Calculated properties

ωB97M-V/SMD//B3LYP-D4 with no outer waters predicts that [Ag(C2O4)2]³⁻(aq) (roughly T-shaped, singlet, ligand bound by 3 carboxyl O; ligand, in any protonation state: oxalate) has an Ag charge in Knizia's intrinsic atomic orbital scheme of 0.70 e and a mean intrinsic atomic orbital charge per oxalate ligand of -1.85 e.